Sb at the Ga position in ZnInGaO4 (indium gallium zinc oxide) in No. 160 (ordered structure, neutral charge state, defect concentration 1×10²⁰ cm⁻³) was studied in HSE06 (partly with r²SCAN force constants) + T-matrix and Boltzmann transport (remark: the same calculation in r2SCAN missed its lab check; the real, disordered material conducts heat much less well), where its mode-averaged phonon-defect scattering rate at 0.5 THz with only the interatomic force constants (IFCs) perturbed equals 0.057 ns⁻¹, its mode-averaged phonon-defect scattering rate at 1 THz with only the interatomic force constants (IFCs) perturbed equals 1.5 ns⁻¹, its mode-averaged phonon-defect scattering rate at 1.5 THz with only the interatomic force constants (IFCs) perturbed equals 32 ns⁻¹, its mode-averaged phonon-defect scattering rate at 2 THz with only the interatomic force constants (IFCs) perturbed equals 100 ns⁻¹, its mode-averaged phonon-defect scattering rate at 3 THz with only the interatomic force constants (IFCs) perturbed equals 56 ns⁻¹ and its mode-averaged phonon-defect scattering rate at 4 THz with only the interatomic force constants (IFCs) perturbed equals 62 ns⁻¹.
Bi on As's site in zinc-blende GaAs in F-43m (neutral, 1e20 defects/cm³) was studied in r²SCAN + T-matrix and Boltzmann transport (remark: this method missed its lab check), where its mode-averaged phonon-defect scattering rate at 0.5 THz with only the interatomic force constants (IFCs) perturbed equals 0.0041 ns⁻¹, its mode-averaged phonon-defect scattering rate at 1 THz with only the interatomic force constants (IFCs) perturbed equals 0.087 ns⁻¹, its mode-averaged phonon-defect scattering rate at 1.5 THz with only the interatomic force constants (IFCs) perturbed equals 0.94 ns⁻¹, its mode-averaged phonon-defect scattering rate at 2 THz with only the interatomic force constants (IFCs) perturbed equals 22 ns⁻¹, its mode-averaged phonon-defect scattering rate at 3 THz with only the interatomic force constants (IFCs) perturbed equals 21 ns⁻¹ and its mode-averaged phonon-defect scattering rate at 4 THz with only the interatomic force constants (IFCs) perturbed equals 0.63 ns⁻¹.
A substitutional Pb impurity in silicon-I (defect conc. 1E20/cm³, charge 0) was studied in HSE06 (partly with r²SCAN force constants) + T-matrix and Boltzmann transport (remark: the same calculation in r2SCAN missed its lab check), where its mode-averaged phonon-defect scattering rate at 1 THz with only the interatomic force constants (IFCs) perturbed equals 0.011 ns⁻¹, its mode-averaged phonon-defect scattering rate at 1.5 THz with only the interatomic force constants (IFCs) perturbed equals 0.058 ns⁻¹, its mode-averaged phonon-defect scattering rate at 2 THz with only the interatomic force constants (IFCs) perturbed equals 0.22 ns⁻¹, its mode-averaged phonon-defect scattering rate at 3 THz with only the interatomic force constants (IFCs) perturbed equals 3.6 ns⁻¹, its mode-averaged phonon-defect scattering rate at 4 THz with only the interatomic force constants (IFCs) perturbed equals 61 ns⁻¹ and its mode-averaged phonon-defect scattering rate at 6 THz with only the interatomic force constants (IFCs) perturbed equals 36 ns⁻¹.
Within r²SCAN + T-matrix and Boltzmann transport, Mg at the Zr position in m-zirconia (charge state -2, free-carrier scattering neglected, defect concentration 1 × 10²⁰ cm⁻³) (remark: this method missed its lab check on dopants that give free carriers; the defect's scattering is probably a little low; the host's anharmonic force constants fit less well than usual) is found to have a mode-averaged phonon-defect scattering rate at 1.5 THz with only the interatomic force constants (IFCs) perturbed of 5.0 ns⁻¹, a mode-averaged phonon-defect scattering rate at 2 THz with only the interatomic force constants (IFCs) perturbed of 25 ns⁻¹, a mode-averaged phonon-defect scattering rate at 3 THz with only the interatomic force constants (IFCs) perturbed of 110 ns⁻¹, a mode-averaged phonon-defect scattering rate at 4 THz with only the interatomic force constants (IFCs) perturbed of 110 ns⁻¹, a mode-averaged phonon-defect scattering rate at 6 THz with only the interatomic force constants (IFCs) perturbed of 100 ns⁻¹ and a mode-averaged phonon-defect scattering rate at 8 THz with only the interatomic force constants (IFCs) perturbed of 120 ns⁻¹.
Within HSE06 (partly with r²SCAN force constants) + T-matrix and Boltzmann transport, Hf at the Si position in 4H-silicon carbide (4H, Si(k) site, neutral charge state, defect concentration 1×10²⁰ cm⁻³) (remark: the same calculation in r2SCAN missed its lab check; from a small supercell, whose images affect the defect strongly) is found to have a mode-averaged phonon-defect scattering rate at 2 THz with only the interatomic force constants (IFCs) perturbed of 0.30 ns⁻¹, a mode-averaged phonon-defect scattering rate at 3 THz with only the interatomic force constants (IFCs) perturbed of 1.7 ns⁻¹, a mode-averaged phonon-defect scattering rate at 4 THz with only the interatomic force constants (IFCs) perturbed of 6.8 ns⁻¹, a mode-averaged phonon-defect scattering rate at 6 THz with only the interatomic force constants (IFCs) perturbed of 97 ns⁻¹, a mode-averaged phonon-defect scattering rate at 8 THz with only the interatomic force constants (IFCs) perturbed of 130 ns⁻¹ and a mode-averaged phonon-defect scattering rate at 12 THz with only the interatomic force constants (IFCs) perturbed of 35 ns⁻¹.
Within HSE06 (partly with r²SCAN force constants) + T-matrix and Boltzmann transport, Er on In's site in bixbyite In2O3 in Ia-3 (C2-symmetric In site, neutral, 1e20 defects/cm³) (remark: the same calculation in r2SCAN missed its lab check) is found to have a mode-averaged phonon-defect scattering rate at 0.5 THz with only the interatomic force constants (IFCs) perturbed of 0.0022 ns⁻¹, a mode-averaged phonon-defect scattering rate at 1 THz with only the interatomic force constants (IFCs) perturbed of 0.032 ns⁻¹, a mode-averaged phonon-defect scattering rate at 1.5 THz with only the interatomic force constants (IFCs) perturbed of 0.16 ns⁻¹, a mode-averaged phonon-defect scattering rate at 2 THz with only the interatomic force constants (IFCs) perturbed of 0.54 ns⁻¹, a mode-averaged phonon-defect scattering rate at 3 THz with only the interatomic force constants (IFCs) perturbed of 3.6 ns⁻¹ and a mode-averaged phonon-defect scattering rate at 4 THz with only the interatomic force constants (IFCs) perturbed of 4.5 ns⁻¹.
As on P's site in zinc-blende GaP in F-43m (neutral, 1e20 defects/cm³) was studied in r²SCAN + T-matrix and Boltzmann transport (remark: this method missed its lab check), where its mode-averaged phonon-defect scattering rate at 0.5 THz with only the interatomic force constants (IFCs) perturbed equals 0.00012 ns⁻¹, its mode-averaged phonon-defect scattering rate at 1 THz with only the interatomic force constants (IFCs) perturbed equals 0.0022 ns⁻¹, its mode-averaged phonon-defect scattering rate at 1.5 THz with only the interatomic force constants (IFCs) perturbed equals 0.016 ns⁻¹, its mode-averaged phonon-defect scattering rate at 2 THz with only the interatomic force constants (IFCs) perturbed equals 0.095 ns⁻¹ and its mode-averaged phonon-defect scattering rate at 3 THz with only the interatomic force constants (IFCs) perturbed equals 3.5 ns⁻¹.
P at the Ga position in α-gallium oxide (charge state +2, free-carrier scattering neglected, defect concentration 1 × 10²⁰ cm⁻³) was studied in r²SCAN + T-matrix and Boltzmann transport (remark: this method missed its lab check on dopants that give free carriers; the defect's scattering is probably a little low), where its mode-averaged phonon-defect scattering rate at 1.5 THz with only the interatomic force constants (IFCs) perturbed equals 0.73 ns⁻¹, its mode-averaged phonon-defect scattering rate at 2 THz with only the interatomic force constants (IFCs) perturbed equals 3.1 ns⁻¹, its mode-averaged phonon-defect scattering rate at 3 THz with only the interatomic force constants (IFCs) perturbed equals 48 ns⁻¹, its mode-averaged phonon-defect scattering rate at 4 THz with only the interatomic force constants (IFCs) perturbed equals 77 ns⁻¹, its mode-averaged phonon-defect scattering rate at 6 THz with only the interatomic force constants (IFCs) perturbed equals 71 ns⁻¹ and its mode-averaged phonon-defect scattering rate at 8 THz with only the interatomic force constants (IFCs) perturbed equals 97 ns⁻¹.